First-principles data

crystal	system	functional	remark	result
OH-terminated amorphous SiO2 (4.1 OH nm⁻²)	etch step (*O)SiF3 + CF4(g) → *OCF3 + SiF4(g) (CF4 breaking the last Si-O back bond; once the site has reacted with 2 HF), at the Si that starts bonded to F at 1.56, F at 1.57, F at 1.57 and O at 1.60 Å, whose 1.60 Å bond breaks, 1.45 nm² cell	r²SCAN+rVV10	one patch of a glass that a learned potential made; one site of one small amorphous model; the surface is metastable, as it has a lower form	highest occupied eigenvalue of the reacted slab, referenced to the vacuum level, with no gas-phase products present -8.34 eV; E_LUMO − E_vac of the slab (after the step, any gaseous product desorbed) -1.89 eV; post-reaction outward dipole of the simulation cell minus that of the pre-reaction surface (any gas-phase product excluded) -0.12 e Å
H/Si(100)-(2×1) with H-Si-Si-H dimers	etch step (*Si)2(*SiH)CF + HF(g) → (*Si)(*SiH)CHF + *SiF (HF breaking the C-Si back bond; C in place of the reacting Si atom), 1.18 nm² cell	r²SCAN+rVV10	its k-points omit Γ, so the gap may be too wide	vacuum-aligned HOMO level of the starting slab -5.44 eV; energy of the lowest unoccupied state of the initial slab, referenced to vacuum -3.82 eV